Calculated properties

underdense amorphous InGaZnO₄ of density 5.53 g/cm³, Zn atom (bonded to 5 O; 3.06 Å from the defect) at interstitial H (charge -1; as a hydroxyl; nearest metals Zn at 2.3 Å, Zn at 2.4 Å, Ga at 3.0 Å, In at 3.0 Å and Zn at 3.0 Å) / LAK on r2SCAN geometries (remark: such values missed their lab check; a learned potential made the glass; metals trap two of the electrons, and in HSE06 such forms are almost never as stable as charge +1; includes a lasting rearrangement of the glass) / quadrupole coupling C_Q of ⁶⁷Zn -26.6 MHz
α-Al2O3 [R-3c], Ge on Al's site next to a vacancy of Al, in the lowest form on its migration path / HSE06 (remark: a rival form or path lies close; not checked against measurements) / lowest principal value of the elastic dipole (positive if it expands the crystal) (charge -2, Fermi level at the valence band top) 3.3 eV / middle principal value of the elastic dipole (positive if it expands the crystal) (charge -2, Fermi level at the valence band top) 13.5 eV / highest principal value of the elastic dipole (positive if it expands the crystal) (charge -2, Fermi level at the valence band top) 13.5 eV
amorphous TiO2 with 4.1 OH per nm², reaction O-H* + Ru(acac)3 → O-Ru(acac)2* + Hacac (Ru(acac)3 = tris(acetylacetonato)ruthenium), 1.46 nm² cell / rev-vdW-DF2//r2SCAN+rVV10 (remark: r2SCAN+rVV10 missed its lab check on barriers; one patch of a glass that a learned potential made; the saddle covers only part of the step) / transition-state energy (relative to the separated reactants) 0.03 eV
D022 Al3V [I4/mmm], D022 structure / r2SCAN + Boltzmann transport (remark: this method missed its lab check) / electron mean free path at 295 K, as ρλ over the phonon-limited resistivity (along a) 29.9 nm / electron mean free path at 295 K, as ρλ over the phonon-limited resistivity (along c) 24.1 nm / current-weighted electron mean free path at 295 K (along a) 49.2 nm / current-weighted electron mean free path at 295 K (along c) 46.3 nm
TiN(111), with a full layer of NH in the places of the next N versus amorphous SiO2 with 4.1 OH per nm², initial uptake of MoCl5 after the inhibitor (dimethylamino)trimethylsilane (100 Pa; a layer with a one-molecule gap in each cell wherever it stays), precursor partial pressure 10 Pa / transition-state theory on r2SCAN+rVV10 (no better than guessing on published processes) (remark: this method missed its lab check on sticking probabilities; first steps on ideal surfaces, not a film's selectivity; one patch of a glass that a learned potential made; the slab has a lower form; this approach missed its lab check on selectivity) / log10 of the uptake rate on NH-covered TiN over that on SiO2 (250 °C) 6.2
non-crystalline In-Ga oxide of metal composition In:Ga = 3:1, In atom (neighbours O at 2.14, 2.20, 2.21, 2.33, 2.41 and 2.48 Å; H at 1.84 Å; nearest metal In at 3.33 Å; 1.84 Å from the defect) at interstitial H (charge -1; as H on metal; nearest metals In at 1.8 Å, In at 2.0 Å, Ga at 2.8 Å, In at 3.0 Å and Ga at 3.7 Å) / r²SCAN (remark: not checked against measurements; a learned potential made the glass; usually not the lowest form at this charge; without the cell's charged background, about 0.2 eV higher per unit of positive charge; with the core hole its sign may differ) / initial-state In 1s binding-energy shift (relative to its element's mean in the defect-free film) -0.08 eV / initial-state In 1s binding-energy shift (relative to the same atom without the defect) 0.05 eV
perovskite-type SrTiO₃ in which lanthanum replaces 2 of the strontium atoms and scandium replaces 2 of the titanium atoms in 8 formula units, single SQS, fully relaxed, space group Cc, pseudocubic a ≤ b ≤ c / r2SCAN+rVV10 (remark: not checked against measurements) / lattice constant a 3.938 Å / lattice constant b 3.938 Å / lattice constant c 3.942 Å / volume per formula unit 61.14 Å³ / mean bond angle at the anions that join octahedra 164.3 degrees / largest deviation of a cell angle from 90° 0.1 degrees
the reaction CH3C(CH)CH2* + O* → CH3C(CH)CH* + OH* on W(110) / rev-vdW-DF2 (remark: not checked against measurements) / reaction energy (each species adsorbed separately) 0.75 eV